Relaxed structures from a DFT study of interstitial B at the coincidence interface of Al-terminated θ-CuAl2(001) with N-terminated WC-type TaN(0001)

They can include metastable forms and reference structures, such as a clean host or a free molecule. Learned potentials proposed many of the starting structures, and made any amorphous part.

A periodic cell (Al70BCu35N60Ta45), relaxed in r2SCAN with the first 48 atoms held:
211
Lattice="6.0007 6.0007 0 -12.0015 6.0007 0 1.5852 -1.3009 23.6396" pbc="T T T"
Al -7.888 7.92 0.048
Al -6.101 5.564 0.121
Cu -2.649 1.955 0.207
Cu -4.348 3.861 0.344
Cu -5.014 10.534 0.313
Cu 1.982 3.506 0.373
Ta 2.414 3.296 19.545
Ta -8.792 6.501 19.523
Ta 0.441 1.294 19.583
Ta -2.379 2.1 19.61
Ta -5.167 2.895 19.628
Ta -8.007 3.704 19.608
Ta -0.363 4.107 19.622
Ta 4.445 5.267 19.611
Ta -6.003 5.741 19.588
Ta 1.62 6.073 19.624
Ta -3.972 7.672 19.572
Ta -6.811 8.509 19.629
Ta -4.737 10.483 19.587
Ta -3.17 4.881 19.679
Ta -1.151 6.881 19.659
N 3.539 2.09 20.931
N -4.884 4.519 20.934
N -5.588 7.357 20.91
N 1.65 0.088 20.95
N -1.157 0.886 21.026
N -3.944 1.644 20.988
N 0.851 2.896 20.973
N -1.916 3.66 20.967
N 5.71 4.121 21.015
N 2.834 4.846 21.013
N -7.643 5.353 20.952
N 0.045 5.705 20.963
N -2.757 6.54 20.968
N -3.585 9.213 20.992
N -0.752 8.518 21.182
Al 0.135 -0.305 21.998
Al -0.708 2.571 22.012
Al -6.489 4.3 21.966
Al 3.184 6.413 22.008
Al -2.411 8.03 22.04
Al -5.239 8.851 21.987
Al 2.431 3.262 22.124
Cu -4.394 6.072 22.137
Al -8.789 6.513 22.086
Al 0.871 7.958 22.419
Cu -2.256 4.601 22.759
Al 0.235 5.35 22.809
Cu -0.272 2.585 0.204
Cu 0.611 7.685 0.609
Cu 4.339 4.412 0.708
Cu -1.944 4.668 0.667
Cu -8.534 5.205 0.701
Cu -5.375 7.98 0.725
Al -10.398 6.84 1.05
Al 2.295 5.895 1.442
Al -3.244 8.936 1.614
Al -3.881 6.037 1.688
Al -1.086 0.739 1.86
Al -1.265 6.932 2.033
Al -5.93 3.79 2.227
Al 0.178 4.183 2.159
Al -3.084 2.75 2.32
Al -7.167 6.749 2.304
Al -8.923 8.759 2.424
Al -5.961 9.879 2.417
Cu 0.836 1.875 3.145
Cu -8.081 4.605 3.099
Cu -2.096 4.843 3.125
Cu 0.87 7.59 3.139
Cu -5.055 7.689 3.153
Cu 3.942 4.837 3.261
Al -9.211 6.695 4.26
Al -1.155 2.72 4.37
Al 5.952 5.771 4.447
Al -3.064 6.8 4.391
Al 2.916 6.769 4.384
Al -4.113 9.771 4.367
Al -4.232 3.797 4.45
Al -6.068 5.653 4.467
Al -0.077 5.705 4.517
Al -7.241 8.633 4.52
Al -1.154 8.658 4.46
Al 1.815 3.82 4.62
Cu -8.15 4.765 5.511
Cu -2.145 4.755 5.523
Cu -5.107 7.744 5.528
Cu 0.874 7.721 5.66
Cu 0.842 1.743 5.751
Cu 3.918 4.766 5.769
Al -3.105 2.792 6.639
Al -1.256 0.874 6.719
Al -10.131 5.723 6.671
Al -4.194 5.683 6.68
Al -3.094 8.736 6.741
Al -6.079 9.702 6.705
Al -6.168 3.794 6.758
Al -0.161 3.793 6.775
Al 1.857 5.675 6.801
Al -7.164 6.807 6.764
Al -1.2 6.753 6.808
Al 2.93 2.7 6.908
Cu -2.117 4.707 8.005
Cu -8.22 4.757 7.953
Cu -5.062 7.775 7.957
Al 0.977 7.742 8.254
Al 0.703 1.75 8.438
Al 3.985 4.884 8.479
Cu -4.36 4.024 8.67
Al -5.058 10.611 8.937
Al -2.181 2.15 9.012
Al -6.125 5.742 9.084
Al -3.334 6.489 9.105
Al -8.807 6.807 9.052
Cu -6.76 3.183 9.212
Cu -6.979 8.601 9.181
B -0.561 0.241 9.319
Cu 2.417 3.223 9.348
Cu -0.203 3.97 9.316
Cu 1.747 5.773 9.305
Cu -0.884 6.554 9.321
Cu -3.27 8.966 9.291
Al -9.155 4.859 11.141
Al -5.149 8.882 11.145
Al 4.005 3.629 11.23
Al 3.147 6.61 11.225
Al -7.157 6.888 11.238
Al 0.501 7.241 11.248
Al -2.237 7.984 11.211
Al 2.069 1.716 11.285
Al -0.884 2.586 11.291
Al -6.298 4.096 11.338
Al 1.248 4.463 11.272
Al -1.528 5.223 11.268
Al 5.993 5.723 11.299
Al -4.383 6.013 11.364
N -1.193 0.913 12.309
N 0.83 2.859 12.337
N 2.867 4.878 12.322
N -7.595 5.278 12.307
N -10.382 6.095 12.275
N -5.558 7.315 12.297
N -3.569 9.29 12.334
N -6.38 10.095 12.267
N -1.924 3.727 12.416
N -4.824 4.536 12.423
N 0.049 5.672 12.389
N -2.747 6.478 12.358
N 2.001 7.635 12.396
N -8.349 8.068 12.351
N -0.747 8.465 12.351
Ta 0.417 1.295 13.799
Ta -2.396 2.111 13.777
Ta -5.155 2.889 13.785
Ta 2.438 3.284 13.806
Ta -0.362 4.089 13.831
Ta -3.171 4.876 13.792
Ta 4.422 5.299 13.792
Ta -5.984 5.7 13.814
Ta 1.635 6.08 13.821
Ta -8.778 6.481 13.787
Ta -1.162 6.884 13.829
Ta -3.965 7.699 13.796
Ta -6.764 8.498 13.788
Ta -1.977 9.685 13.795
Ta -4.774 10.492 13.774
N 1.62 0.089 15.219
N -1.182 0.897 15.23
N -3.977 1.695 15.243
N 3.632 2.09 15.221
N 0.827 2.885 15.24
N -1.978 3.696 15.247
N 5.628 4.097 15.222
N -4.777 4.496 15.24
N 2.836 4.891 15.239
N -7.583 5.287 15.232
N -2.774 6.49 15.249
N -5.572 7.303 15.233
N -0.77 8.495 15.247
N -3.575 9.295 15.226
N 0.026 5.697 15.267
Ta 0.422 1.289 16.687
Ta -2.374 2.093 16.703
Ta -5.173 2.893 16.712
Ta 2.429 3.292 16.685
Ta -7.968 3.685 16.698
Ta -0.375 4.092 16.715
Ta -3.173 4.891 16.72
Ta 4.432 5.293 16.696
Ta -5.972 5.692 16.697
Ta 1.63 6.095 16.713
Ta -8.774 6.488 16.671
Ta -1.17 6.892 16.724
Ta -3.969 7.686 16.694
Ta -6.77 8.494 16.69
Ta -4.773 10.488 16.684
N 1.615 0.093 18.099
N -1.176 0.891 18.122
N -3.978 1.699 18.145
N 3.623 2.1 18.096
N 0.821 2.889 18.11
N 5.629 4.094 18.125
N 2.836 4.898 18.123
N -7.581 5.294 18.11
N 0.025 5.7 18.149
N -5.59 7.308 18.111
N -0.773 8.499 18.148
N -3.572 9.291 18.115
N -1.982 3.697 18.151
N -4.778 4.497 18.151
N -2.766 6.478 18.152

A periodic cell (Al70BCu35N60Ta45), relaxed in r2SCAN with the first 48 atoms held:
211
Lattice="6.0007 6.0007 0 -12.0015 6.0007 0 1.5852 -1.3009 23.6396" pbc="T T T"
Al -7.888 7.92 0.048
Al -6.101 5.564 0.121
Cu -2.649 1.955 0.207
Cu -4.348 3.861 0.344
Cu -5.014 10.534 0.313
Cu 1.982 3.506 0.373
Ta 2.414 3.296 19.545
Ta -8.792 6.501 19.523
Ta 0.441 1.294 19.583
Ta -2.379 2.1 19.61
Ta -5.167 2.895 19.628
Ta -8.007 3.704 19.608
Ta -0.363 4.107 19.622
Ta 4.445 5.267 19.611
Ta -6.003 5.741 19.588
Ta 1.62 6.073 19.624
Ta -3.972 7.672 19.572
Ta -6.811 8.509 19.629
Ta -4.737 10.483 19.587
Ta -3.17 4.881 19.679
Ta -1.151 6.881 19.659
N 3.539 2.09 20.931
N -4.884 4.519 20.934
N -5.588 7.357 20.91
N 1.65 0.088 20.95
N -1.157 0.886 21.026
N -3.944 1.644 20.988
N 0.851 2.896 20.973
N -1.916 3.66 20.967
N 5.71 4.121 21.015
N 2.834 4.846 21.013
N -7.643 5.353 20.952
N 0.045 5.705 20.963
N -2.757 6.54 20.968
N -3.585 9.213 20.992
N -0.752 8.518 21.182
Al 0.135 -0.305 21.998
Al -0.708 2.571 22.012
Al -6.489 4.3 21.966
Al 3.184 6.413 22.008
Al -2.411 8.03 22.04
Al -5.239 8.851 21.987
Al 2.431 3.262 22.124
Cu -4.394 6.072 22.137
Al -8.789 6.513 22.086
Al 0.871 7.958 22.419
Cu -2.256 4.601 22.759
Al 0.235 5.35 22.809
Cu -0.268 2.588 0.221
Cu 0.558 7.711 0.573
Cu 4.337 4.404 0.681
Cu -1.981 4.703 0.662
Cu -8.515 5.162 0.7
Cu -5.389 7.989 0.734
Al -10.371 6.823 1.03
Al 2.276 5.934 1.424
Al -3.935 6.041 1.719
Al -3.285 8.948 1.68
Al -1.082 0.73 1.791
Al -1.31 6.963 2.015
Al 0.125 4.253 2.092
Al -6.029 3.829 2.192
Al -3.079 2.794 2.3
Al -7.168 6.744 2.298
Al -8.895 8.745 2.402
Al -5.976 9.896 2.411
Cu 0.804 1.925 3.054
Cu -8.156 4.663 3.133
Cu -2.138 4.881 3.123
Cu 0.829 7.668 3.08
Cu 3.921 4.864 3.167
Cu -5.097 7.716 3.185
Al 2.938 6.838 4.247
Al -9.241 6.766 4.302
Al -1.162 2.782 4.367
Al -4.272 3.866 4.401
Al -0.149 5.758 4.431
Al 5.902 5.822 4.419
Al -3.117 6.84 4.4
Al -1.222 8.707 4.436
Al -4.191 9.818 4.413
Al 1.772 3.847 4.471
Al -6.135 5.694 4.498
Al -7.282 8.691 4.536
Cu -8.235 4.811 5.532
Cu -2.166 4.802 5.522
Cu 0.819 1.814 5.638
Cu 3.863 4.824 5.647
Cu -5.18 7.801 5.565
Cu 0.805 7.795 5.591
Al 1.754 5.702 6.387
Al -3.125 2.773 6.509
Al -1.23 0.867 6.733
Al -6.256 3.8 6.746
Al -4.267 5.712 6.651
Al -10.25 5.817 6.72
Al -1.249 6.772 6.786
Al -7.253 6.87 6.771
Al -3.17 8.77 6.752
Al -6.238 9.795 6.776
Al 2.787 2.859 6.913
Al -0.131 3.762 6.865
Cu -2.186 4.689 7.973
Cu -8.278 4.767 7.969
Cu -5.153 7.83 8.002
Al 0.964 7.628 8.229
Cu -4.442 3.996 8.539
Cu 1.221 5.15 8.613
Al 3.886 5.161 8.818
Al 0.42 1.33 8.915
Al -2.39 2.214 8.928
Al -4.972 10.535 8.953
Al -6.162 5.706 9.078
Al -3.448 6.441 9.091
Al -8.848 6.815 9.05
Cu -7.088 8.79 9.131
Cu -0.733 9.147 9.207
Cu 2.308 3.088 9.335
Cu -1.012 6.565 9.291
Cu -3.219 8.894 9.276
Cu -0.478 3.694 9.391
B 2.284 6.581 9.611
Al 4.002 3.655 11.232
Al 1.236 4.438 11.184
Al -9.16 4.848 11.159
Al 6.008 5.695 11.197
Al -7.179 6.894 11.229
Al 0.574 7.292 11.187
Al -2.215 7.958 11.206
Al -5.156 8.891 11.161
Al 2.02 1.682 11.305
Al -6.303 4.089 11.339
Al -1.517 5.199 11.266
Al -0.808 2.551 11.384
Al -4.389 6.016 11.379
Al 3.167 6.534 11.433
N -1.174 0.887 12.301
N 2.832 4.857 12.328
N -7.594 5.273 12.309
N 0.086 5.676 12.325
N -10.381 6.073 12.313
N -5.565 7.314 12.287
N -8.362 8.071 12.342
N -3.57 9.284 12.335
N -6.375 10.092 12.297
N 0.847 2.868 12.379
N -1.917 3.712 12.433
N -4.823 4.531 12.423
N -2.742 6.469 12.352
N -0.741 8.463 12.352
N 2.008 7.649 12.457
Ta 0.422 1.28 13.812
Ta -2.391 2.114 13.806
Ta -5.154 2.887 13.795
Ta 2.435 3.281 13.814
Ta -0.353 4.091 13.833
Ta -3.166 4.874 13.794
Ta 4.43 5.286 13.804
Ta -5.984 5.697 13.813
Ta 1.629 6.078 13.836
Ta -8.776 6.477 13.792
Ta -1.156 6.883 13.817
Ta -3.963 7.695 13.794
Ta -6.765 8.492 13.79
Ta -1.976 9.681 13.796
Ta -4.774 10.486 13.782
N 1.622 0.084 15.226
N -1.18 0.892 15.242
N 3.632 2.087 15.226
N 0.828 2.883 15.246
N 5.628 4.091 15.227
N -4.775 4.496 15.243
N 2.835 4.889 15.247
N -7.581 5.283 15.233
N -2.77 6.488 15.245
N -5.571 7.3 15.234
N -0.769 8.491 15.246
N -3.574 9.29 15.229
N -3.975 1.695 15.256
N -1.975 3.697 15.255
N 0.026 5.697 15.268
Ta 0.424 1.286 16.692
Ta -2.373 2.091 16.713
Ta -5.173 2.892 16.715
Ta 2.43 3.289 16.689
Ta -7.967 3.683 16.698
Ta -0.373 4.092 16.718
Ta -3.172 4.89 16.722
Ta 4.433 5.29 16.701
Ta -5.97 5.69 16.697
Ta 1.63 6.093 16.719
Ta -8.773 6.485 16.674
Ta -1.169 6.891 16.723
Ta -3.967 7.683 16.694
Ta -6.769 8.491 16.692
Ta -4.771 10.485 16.687
N 1.616 0.091 18.101
N -1.176 0.889 18.126
N -3.978 1.699 18.148
N 3.625 2.098 18.098
N 0.821 2.888 18.113
N 5.629 4.093 18.127
N 2.837 4.897 18.125
N -7.58 5.292 18.111
N -5.589 7.307 18.112
N -0.773 8.498 18.149
N -3.571 9.289 18.116
N -1.981 3.697 18.154
N -4.777 4.497 18.152
N 0.025 5.7 18.151
N -2.764 6.478 18.152

A periodic cell (Al70BCu35N60Ta45), relaxed in r2SCAN with the first 48 atoms held:
211
Lattice="6.0007 6.0007 0 -12.0015 6.0007 0 1.5852 -1.3009 23.6396" pbc="T T T"
Al -7.888 7.92 0.048
Al -6.101 5.564 0.121
Cu -2.649 1.955 0.207
Cu -4.348 3.861 0.344
Cu -5.014 10.534 0.313
Cu 1.982 3.506 0.373
Ta 2.414 3.296 19.545
Ta -8.792 6.501 19.523
Ta 0.441 1.294 19.583
Ta -2.379 2.1 19.61
Ta -5.167 2.895 19.628
Ta -8.007 3.704 19.608
Ta -0.363 4.107 19.622
Ta 4.445 5.267 19.611
Ta -6.003 5.741 19.588
Ta 1.62 6.073 19.624
Ta -3.972 7.672 19.572
Ta -6.811 8.509 19.629
Ta -4.737 10.483 19.587
Ta -3.17 4.881 19.679
Ta -1.151 6.881 19.659
N 3.539 2.09 20.931
N -4.884 4.519 20.934
N -5.588 7.357 20.91
N 1.65 0.088 20.95
N -1.157 0.886 21.026
N -3.944 1.644 20.988
N 0.851 2.896 20.973
N -1.916 3.66 20.967
N 5.71 4.121 21.015
N 2.834 4.846 21.013
N -7.643 5.353 20.952
N 0.045 5.705 20.963
N -2.757 6.54 20.968
N -3.585 9.213 20.992
N -0.752 8.518 21.182
Al 0.135 -0.305 21.998
Al -0.708 2.571 22.012
Al -6.489 4.3 21.966
Al 3.184 6.413 22.008
Al -2.411 8.03 22.04
Al -5.239 8.851 21.987
Al 2.431 3.262 22.124
Cu -4.394 6.072 22.137
Al -8.789 6.513 22.086
Al 0.871 7.958 22.419
Cu -2.256 4.601 22.759
Al 0.235 5.35 22.809
Cu -0.275 2.613 0.193
Cu -1.969 4.712 0.647
Cu 0.605 7.696 0.609
Cu 4.36 4.432 0.707
Cu -8.524 5.224 0.71
Cu -5.393 8.012 0.735
Al -10.391 6.846 1.045
Al 2.32 5.925 1.425
Al -3.901 6.091 1.686
Al -3.266 8.983 1.652
Al -1.081 0.816 1.868
Al -1.291 7.02 2.031
Al 0.154 4.308 2.07
Al -5.94 3.857 2.239
Al -3.098 2.81 2.302
Al -7.141 6.781 2.304
Al -8.853 8.809 2.398
Al -5.925 9.974 2.437
Cu 0.872 1.992 3.079
Cu -8.089 4.666 3.12
Cu -2.119 4.917 3.095
Cu 0.861 7.683 3.142
Cu 3.972 4.917 3.234
Cu -5.065 7.765 3.177
Al -9.174 6.773 4.226
Al -1.159 2.793 4.263
Al 2.926 6.843 4.378
Al -3.081 6.882 4.381
Al -4.12 9.851 4.404
Al -4.234 3.853 4.462
Al 1.883 4.016 4.472
Al -6.068 5.734 4.507
Al -0.105 5.813 4.461
Al 5.961 5.88 4.466
Al -1.153 8.73 4.48
Al -7.225 8.742 4.55
Cu -2.163 4.832 5.487
Cu -8.165 4.852 5.529
Cu 0.935 1.895 5.604
Cu -5.119 7.847 5.566
Cu 3.956 4.917 5.737
Cu 0.889 7.787 5.671
Al -0.109 3.937 6.505
Al -2.979 2.765 6.578
Al -4.187 5.749 6.684
Al -10.152 5.888 6.703
Al -6.186 3.882 6.767
Al 1.954 5.743 6.835
Al -1.229 6.822 6.798
Al -7.172 6.894 6.804
Al -3.089 8.808 6.753
Al -6.113 9.849 6.788
Al 3.032 2.893 6.87
Al -0.951 0.95 6.959
B 1.027 2.289 7.676
Cu -2.054 4.694 7.964
Cu -8.261 4.845 7.975
Cu -5.051 7.844 8.001
Al 0.93 7.779 8.206
Cu -4.329 4.04 8.645
Al 4.212 5.143 8.863
Al -8.953 6.889 9.033
Al -4.914 10.625 8.967
Al -2.438 2.083 9.052
Al -0.066 3.892 9.097
Al -6.124 5.771 9.077
Al -3.323 6.467 9.102
Cu -7.041 8.687 9.13
Cu -6.748 3.239 9.192
Cu 0.329 1.169 9.274
Cu 2.338 3.259 9.263
Cu 1.82 5.865 9.34
Cu -0.876 6.547 9.321
Cu -3.198 8.949 9.287
Al 4.005 3.669 11.217
Al -9.176 4.867 11.181
Al 5.981 5.714 11.239
Al -7.198 6.908 11.224
Al -2.24 7.98 11.223
Al -5.166 8.897 11.156
Al 1.969 1.685 11.278
Al -0.834 2.503 11.281
Al -6.311 4.095 11.336
Al 1.253 4.467 11.308
Al -1.545 5.217 11.287
Al 3.164 6.527 11.301
Al 0.514 7.231 11.25
Al -4.395 6.013 11.359
N -1.195 0.876 12.333
N -7.6 5.275 12.302
N -10.382 6.066 12.326
N -5.568 7.311 12.283
N -8.38 8.074 12.328
N -0.744 8.454 12.343
N -3.57 9.274 12.332
N -6.375 10.086 12.298
N 0.826 2.867 12.37
N -1.909 3.694 12.386
N -4.83 4.53 12.414
N 2.848 4.855 12.361
N 0.046 5.656 12.385
N -2.751 6.468 12.356
N 2.003 7.616 12.405
Ta 0.415 1.277 13.81
Ta -2.397 2.098 13.778
Ta -5.157 2.88 13.783
Ta 2.432 3.271 13.817
Ta -0.367 4.075 13.834
Ta -3.174 4.863 13.784
Ta 4.424 5.281 13.809
Ta -5.988 5.694 13.808
Ta 1.628 6.07 13.836
Ta -8.781 6.475 13.79
Ta -1.166 6.874 13.828
Ta -3.969 7.688 13.795
Ta -6.772 8.488 13.785
Ta -1.979 9.676 13.795
Ta -4.776 10.48 13.786
N 1.62 0.079 15.226
N -1.186 0.888 15.24
N -3.979 1.688 15.246
N 3.629 2.083 15.225
N 0.823 2.877 15.248
N -1.982 3.687 15.245
N 5.626 4.085 15.229
N -4.779 4.489 15.236
N -7.584 5.279 15.231
N -2.776 6.481 15.246
N -5.574 7.295 15.232
N -0.771 8.487 15.245
N -3.575 9.284 15.229
N 2.831 4.882 15.25
N 0.02 5.689 15.271
Ta 0.42 1.283 16.691
Ta -2.377 2.087 16.705
Ta -5.175 2.888 16.711
Ta 2.427 3.286 16.689
Ta -7.968 3.679 16.698
Ta -0.378 4.087 16.717
Ta -3.175 4.885 16.718
Ta 4.43 5.287 16.701
Ta -5.973 5.686 16.695
Ta 1.627 6.089 16.718
Ta -8.775 6.482 16.673
Ta -1.172 6.886 16.724
Ta -3.97 7.679 16.694
Ta -6.772 8.488 16.691
Ta -4.773 10.481 16.688
N 1.615 0.09 18.101
N -1.178 0.888 18.125
N -3.979 1.697 18.146
N 3.623 2.097 18.098
N 0.819 2.886 18.113
N 5.628 4.09 18.128
N 2.835 4.895 18.125
N -7.581 5.29 18.111
N -5.59 7.305 18.111
N -0.773 8.496 18.148
N -3.572 9.287 18.116
N -1.984 3.694 18.152
N -4.778 4.495 18.151
N 0.023 5.697 18.151
N -2.767 6.475 18.152

A periodic cell (Al70Cu35N60Ta45), relaxed in r2SCAN with the first 48 atoms held:
210
Lattice="6.0007 6.0007 0 -12.0015 6.0007 0 1.5852 -1.3009 23.6396" pbc="T T T"
Al -7.888 7.92 0.048
Al -6.101 5.564 0.121
Cu -2.649 1.955 0.207
Cu -4.348 3.861 0.344
Cu -5.014 10.534 0.313
Cu 1.982 3.506 0.373
Ta 2.414 3.296 19.545
Ta -8.792 6.501 19.523
Ta 0.441 1.294 19.583
Ta -2.379 2.1 19.61
Ta -5.167 2.895 19.628
Ta -8.007 3.704 19.608
Ta -0.363 4.107 19.622
Ta 4.445 5.267 19.611
Ta -6.003 5.741 19.588
Ta 1.62 6.073 19.624
Ta -3.972 7.672 19.572
Ta -6.811 8.509 19.629
Ta -4.737 10.483 19.587
Ta -3.17 4.881 19.679
Ta -1.151 6.881 19.659
N 3.539 2.09 20.931
N -4.884 4.519 20.934
N -5.588 7.357 20.91
N 1.65 0.088 20.95
N -1.157 0.886 21.026
N -3.944 1.644 20.988
N 0.851 2.896 20.973
N -1.916 3.66 20.967
N 5.71 4.121 21.015
N 2.834 4.846 21.013
N -7.643 5.353 20.952
N 0.045 5.705 20.963
N -2.757 6.54 20.968
N -3.585 9.213 20.992
N -0.752 8.518 21.182
Al 0.135 -0.305 21.998
Al -0.708 2.571 22.012
Al -6.489 4.3 21.966
Al 3.184 6.413 22.008
Al -2.411 8.03 22.04
Al -5.239 8.851 21.987
Al 2.431 3.262 22.124
Cu -4.394 6.072 22.137
Al -8.789 6.513 22.086
Al 0.871 7.958 22.419
Cu -2.256 4.601 22.759
Al 0.235 5.35 22.809
Cu -0.263 2.591 0.236
Cu 0.578 7.699 0.606
Cu 4.339 4.399 0.696
Cu -1.976 4.693 0.651
Cu -8.517 5.157 0.7
Cu -5.396 7.991 0.737
Al -10.36 6.822 1.001
Al 2.298 5.923 1.396
Al -3.922 6.052 1.694
Al -3.281 8.94 1.663
Al -1.078 0.714 1.779
Al -1.313 6.96 2.037
Al 0.141 4.301 2.091
Al -5.971 3.799 2.224
Al -3.141 2.739 2.312
Al -7.17 6.734 2.296
Al -8.881 8.75 2.403
Al -5.979 9.896 2.427
Cu 0.808 1.949 2.982
Cu -8.115 4.626 3.121
Cu -2.153 4.857 3.096
Cu 3.908 4.868 3.211
Cu 0.825 7.597 3.151
Cu -5.097 7.707 3.179
Al -9.244 6.723 4.228
Al -1.202 2.719 4.258
Al 5.902 5.786 4.424
Al -3.108 6.825 4.382
Al 2.877 6.77 4.422
Al -4.162 9.805 4.397
Al -4.283 3.802 4.454
Al 1.806 3.898 4.514
Al -6.112 5.68 4.5
Al -0.131 5.725 4.509
Al -1.197 8.68 4.472
Al -7.286 8.678 4.567
Cu 0.838 1.787 5.508
Cu -8.214 4.809 5.526
Cu -2.205 4.772 5.486
Cu -5.154 7.793 5.55
Cu 3.885 4.812 5.713
Cu 0.831 7.72 5.667
Al -0.182 3.747 6.54
Al -3.062 2.731 6.565
Al -4.226 5.704 6.667
Al -10.221 5.862 6.688
Al -3.154 8.793 6.748
Al -1.068 0.854 6.814
Al -6.225 3.825 6.76
Al -1.283 6.781 6.789
Al -7.221 6.862 6.782
Al -6.173 9.788 6.795
Al 2.772 2.772 6.864
Al 1.884 5.585 6.882
Cu -2.074 4.66 7.962
Cu -8.28 4.814 7.974
Cu -5.095 7.789 7.973
Al 0.922 7.73 8.18
Cu -4.343 4.006 8.63
Al 4.266 5.16 8.887
Al -2.312 2.067 8.995
Al -8.956 6.905 9.006
Al -4.912 10.643 8.952
Al -0.019 4.05 9.114
Al -6.146 5.746 9.074
Al -3.356 6.442 9.088
Cu 0.345 1.204 9.184
Cu -6.75 3.215 9.197
Cu -7 8.696 9.175
Cu 2.399 3.316 9.289
Cu -0.915 6.573 9.319
Cu -3.235 8.921 9.277
Cu 1.871 5.894 9.359
Al 4.014 3.683 11.236
Al -9.173 4.88 11.171
Al 5.987 5.728 11.224
Al -7.191 6.922 11.219
Al 0.524 7.247 11.241
Al -2.234 7.985 11.215
Al -5.16 8.903 11.161
Al 1.99 1.716 11.253
Al -0.823 2.544 11.261
Al -6.306 4.103 11.335
Al 1.277 4.489 11.323
Al -1.527 5.228 11.287
Al 3.179 6.558 11.303
Al -4.391 6.024 11.362
N -1.178 0.899 12.32
N -7.596 5.286 12.297
N -10.378 6.088 12.308
N -5.563 7.319 12.29
N -8.371 8.085 12.334
N -0.741 8.465 12.345
N -3.565 9.289 12.331
N -6.367 10.099 12.302
N 0.835 2.881 12.356
N -1.902 3.71 12.39
N -4.825 4.539 12.415
N 2.861 4.876 12.373
N 0.057 5.675 12.389
N -2.746 6.479 12.354
N 2.011 7.633 12.407
Ta 0.422 1.291 13.802
Ta -2.388 2.113 13.776
Ta -5.151 2.891 13.783
Ta 2.439 3.283 13.817
Ta -0.36 4.088 13.833
Ta -3.169 4.874 13.784
Ta 4.433 5.296 13.808
Ta -5.984 5.703 13.807
Ta 1.637 6.084 13.837
Ta -8.778 6.487 13.786
Ta -1.16 6.886 13.828
Ta -3.964 7.699 13.794
Ta -6.765 8.498 13.787
Ta -1.975 9.687 13.793
Ta -4.771 10.493 13.781
N 1.623 0.089 15.223
N -1.179 0.898 15.238
N -3.974 1.699 15.246
N 3.633 2.091 15.225
N 0.828 2.887 15.246
N -1.977 3.696 15.245
N 5.631 4.094 15.228
N -4.775 4.497 15.236
N -7.581 5.288 15.23
N -2.772 6.489 15.246
N -5.57 7.303 15.232
N -0.768 8.496 15.245
N -3.572 9.294 15.228
N 2.838 4.893 15.25
N 0.025 5.699 15.271
Ta 0.424 1.289 16.689
Ta -2.373 2.094 16.704
Ta -5.172 2.894 16.711
Ta 2.43 3.292 16.689
Ta -7.966 3.685 16.696
Ta -0.374 4.093 16.716
Ta -3.172 4.891 16.718
Ta 4.434 5.293 16.701
Ta -5.97 5.692 16.695
Ta 1.63 6.096 16.718
Ta -8.772 6.488 16.672
Ta -1.169 6.893 16.724
Ta -3.967 7.685 16.693
Ta -6.769 8.494 16.691
Ta -4.77 10.488 16.686
N 1.616 0.093 18.1
N -1.176 0.892 18.124
N -3.977 1.701 18.146
N 3.625 2.1 18.098
N 0.821 2.89 18.113
N 5.63 4.093 18.127
N 2.836 4.898 18.126
N -7.579 5.293 18.11
N -5.589 7.308 18.111
N -0.772 8.499 18.148
N -3.57 9.29 18.115
N -1.982 3.697 18.152
N -4.777 4.498 18.151
N 0.025 5.7 18.151
N -2.765 6.478 18.152
